Simulation summary

Formula  System  Method  Remark  Cl-Sn bond distance [Å]  Vertical distance above the highest heavy atom of the adsorbate-free surface [Å]
hydroxylated monoclinic HfO2(-111), with 2.3 terminal OH and 2.3 bridging OH per nm²  Cl atom (bonded to Sn; one of 2 alike) of intact adsorbed SnCl4, coverage 0.76 per nm²  r2SCAN+rVV10  a bond of the surface opens  2.40  1.1